DFT results

surface-hydroxylated m-HfO2(-111) (2.3 OH_t and 2.3 OH_br per nm²), Zr atom (in C4H13N2OZr; bonded to O and 2 N, and to 2 O of the surface) of the adsorbed product of the step O-Zr(NMe2)3* + H2O → O-Zr(NMe2)2(OH)* + HNMe2 (earlier: Zr(NMe2)4 binds at O-H and loses NMe2 as HNMe2), adsorption density 0.76 nm⁻² by r2SCAN ΔSCF on r2SCAN+rVV10 geometries (remark: not checked against measurements; the product may have lower forms; less sure for a transition metal in a compound) => Zr 3d5/2 core-level shift vs. Zr bonded to 4 N in gas-phase Zr(NMe2)4 0.97 eV, initial-state part of the Zr 3d5/2 shift (relative to Zr bonded to 4 N in gaseous Zr(NMe2)4) 1.58 eV, final-state (screening) part of the Zr 3d5/2 shift (relative to Zr bonded to 4 N in gaseous Zr(NMe2)4) -0.61 eV
hydroxylated monoclinic ZrO2(001), with 7.5 bridging OH per nm², surface Zr atom (bonded to 6 O, and to Cl of the adsorbate; 1.1 Å below the adsorbate-free surface's top heavy atom) beside reacted SiMe3Cl (split into C3H9Si (on O) and Cl (on Zr)), coverage 0.93 per nm² by r2SCAN ΔSCF on r2SCAN+rVV10 geometries (remark: its lab check passed, but had no case like this; other products may be lower; less sure for a transition metal in a compound) => Zr 3d5/2 core-level shift with respect to the substrate line -0.11 eV, initial-state component of the Zr 3d5/2 binding energy shift with respect to the substrate line -0.24 eV, screening component of the substrate-referenced zirconium 3d5/2 binding-energy shift 0.13 eV
bare Ge(100), with buckled dimers (p(2×2)), Zr atom (bonded to 3 N and 5 C) of intact adsorbed ZrCp(NMe2)3, coverage 0.78 per nm² by r2SCAN ΔSCF on r2SCAN+rVV10 geometries (remark: not checked against measurements; less sure, as electrons probably drifted into a level that the hole pulls down; less sure for a transition metal in a compound) => shift in Zr 3d5/2 binding energy from Zr bonded to 3 N and 5 C in gas-phase ZrCp(NMe2)3 1.24 eV, final-state (screening) part of the Zr 3d5/2 shift (relative to Zr bonded to 3 N and 5 C in gaseous ZrCp(NMe2)3) -1.92 eV